Simulation summary

Calculations on Fe2Al (space group P-3m1) with v2-sregTM yield a DOS near EF (about ±0.2 eV) of 0.484 states/eV per atom, a mean magnitude of the group velocity on the Fermi surface of 5.022 10⁵ m/s, a near-EF spin polarization of -13.44 % and a largest single-site spin moment (m_max) of 2.214 μ_B.

Calculations on the (001) surface of TaAlB (space group Cmcm) (6.2 Å film) with r²SCAN+SOC yield a DOS near EF (about ±0.2 eV) of 0.366 states/eV per atom.

Calculations on the (110) facet of Sc4TiIn5 (space group P4/mmm) (8.8 Å film) with r2SCAN (remark: doubtful) yield a DOS near EF (about ±0.2 eV) of 0.667 states/eV per atom.

Calculations on SrCd2Ge2 (space group I4/mmm) with r²SCAN+SOC yield a DOS near EF (about ±0.2 eV) of 0.370 states/eV per atom.

With PBEsol+D3(BJ), we obtain for a two-dimensional (2D) nanosheet of CuClI (space group C2/m) (1 layer) a DOS near EF (about ±0.2 eV) of 0.770 states/eV per atom.

Calculations on Pt4PdAu (space group P4/mmm) with r2SCAN yield a DOS near EF (about ±0.2 eV) of 1.370 states/eV per atom.

Calculations on the (11-20) facet of PdAu2 (space group R-3m) (8.5 Å film) with BEEF-vdW yield a DOS near EF (about ±0.2 eV) of 0.514 states/eV per atom.

Calculations on Mn2FeGe (space group F-43m) with r2SCAN yield a DOS near EF (about ±0.2 eV) of 0.578 states/eV per atom, a mean magnitude of the group velocity on the Fermi surface of 3.682 10⁵ m/s, a near-EF spin polarization of 8.22 % and a largest single-site spin moment (m_max) of 3.398 μ_B.

Calculations on the (110) surface of Ni5As (space group C2/m) (8.1 Å film) with HSE06 yield a DOS near EF (about ±0.2 eV) of 0.579 states/eV per atom.

With r²SCAN+SOC, we obtain for the (100) facet of Ta2InSe2S2 (space group Imm2) (8.5 Å film) a DOS near EF (about ±0.2 eV) of 0.337 states/eV per atom.

With HSE06, we obtain for a thin (10-10)-oriented layer of Ta2NbP3 (about 10 Å thick ({11-20} on the underlying hexagonal axes), with W for the outermost Ta) a DOS near EF (about ±0.2 eV) of 0.390 states/eV per atom.

With r2SCAN, we obtain for the (110) facet of AuAg4 (space group I4/m) (9.1 Å film) a DOS near EF (about ±0.2 eV) of 0.299 states/eV per atom.

Calculations on the (110) surface of SrY4In5 (space group P4/mmm) (10.6 Å film) with HSE06 yield a DOS near EF (about ±0.2 eV) of 0.490 states/eV per atom.

With PBEsol, we obtain for the (110) surface of AgIn4 (space group I4/mmm) (4.6 Å film) (remark: doubtful) a DOS near EF (about ±0.2 eV) of 0.547 states/eV per atom.

Calculations on Ni7GaAs2 (space group I4/mmm) with LDA yield a DOS near EF (about ±0.2 eV) of 0.490 states/eV per atom.

Calculations on the (100) facet of Pt2Au2Cu3 (space group P-1) (8.1 Å film) with vdW-DF3-opt1 yield a DOS near EF (about ±0.2 eV) of 0.554 states/eV per atom.